When the (11-20) surface of AuCuSn2 in P-3m1 (8.5 Å film) is calculated with DFT (PBEsol), the mean nearest-neighbour distance is 2.647 Å, the film thickness (nucleus to nucleus) is 6.371 Å and the shortest interatomic distance is 2.616 Å.
We ran MACE-MPA-0 (machine-learned potential) on a neutral O monovacancy (site 2 of 2) in ScAl3O6 in R3 (vs. pure elements, 40 atoms/cell) and found that its formation energy E_f is 7.01 eV.
We ran r2SCAN+rVV10 on Zn4TiSiO8 in F-43m and found that its calculated VBM–CBM gap is 3.27 eV.
When a neutral Te monovacancy (next to 2 Hg and 4 Pb) in Pb3HgSeTe3 in Amm2 (vs. pure elements, 32 atoms/cell) is calculated with DFT (PBEsol), the formation energy E_f is 1.45 eV.
When an ultrathin sheet of FeBr3 (ferric bromide) in R-3 (1 monolayer) is calculated with DFT (PBE), the ionization energy is 6.41 eV.
When substitutional Au on the Fe site in BaFe2Al9 in P6/mmm (25% Au doping) is calculated with rSCAN, the D(E) averaged from about 0.4 eV below to about 0.4 eV above EF is 0.334 states/eV per atom.
We ran PBE+D3 on the (100) surface of Si2CN4 in Aea2 (8.3 Å film) and found that its ionization energy is 6.70 eV.
When the (0001) surface of α-quartz germanium oxide in P3_121 (t_film = 9.5 Å) is calculated with DFT (PBEsol), the E_surf is 0.65 J/m2.
We ran r2SCAN meta-GGA on a neutral Au monovacancy in purple plague (AuAl2) (24-atom host supercell) and found that its D(E) averaged from about 0.4 eV below to about 0.4 eV above EF is 0.298 states/eV per atom.
When In5GaP6 in Pm is calculated with GW (G0W0 from PBEsol), the calculated VBM–CBM gap is 1.33 eV.
We ran DFT (PBEsol) on the (11-20) surface of WC-type vanadium mononitride in P-6m2 (t_film = 4.1 Å) and found that its E_surf is 3.68 J/m2.
We ran DFT (PBE) on the (110) surface of L10-ordered MnGa (t_film = 3.8 Å) and found that its net spin moment is 1.71 Bohr magnetons per atom.
When RuFe2Co3 in P4/mmm is calculated with DFT (PBEsol) (remark: doubtful), the net spin moment is 1.69 Bohr magnetons per atom.
We ran DFT (PBEsol) on RhCo in Amm2 and found that its net spin moment is 0.97 Bohr magnetons per atom.
We ran PET-MAD-S 1.6+D3(BJ) (machine-learned potential) on Sb2SeTe2 in C2/m and found that its frequency of the lowest Γ-point optical mode (negative values denote imaginary frequencies) is 38.95 1/cm.
When TaWTe4 in P-6m2 is calculated with revPBE (remark: doubtful: it includes the strain energy of another functional's geometry), the formation energy from the elements is -0.18 eV per atom.